Simulation summary

At the HSE06 level, VCrNi8 in P4/m (ε_biax = +2.4% in the (001) plane, all other strains zero) shows a theoretical band gap of 0.00 eV.